Compound, Symmetry, System, Theory, Result
IrSn, P-3m1, -, SOGGA, density of states within about 0.4 eV of the Fermi level 0.442 states/eV per atom
Ca2CdSb2(1 0 0) surface, "Pnma, orthorhombic", 10.7 Å film, HSE06, mean distance to the nearest neighbour 2.993 Å; distance between the film's outermost nuclei 10.26 Å; shortest distance between two atoms 2.815 Å
NbPt2Se2STe3, "Cm, monoclinic", -, r²SCAN+rVV10, density of states within about 0.4 eV of the Fermi level 0.525 states/eV per atom; energy of mixing from NbPt2Se3Te3 and NbPt2S3Te3 in the Cm structure -20.24 meV/atom
bridgmanite (MgSiO3), -, "Ga at the Mg position, 1 in 8", HLE17, net spin moment of the cell 0.999 μB; largest spin moment on one atom 0.539 μB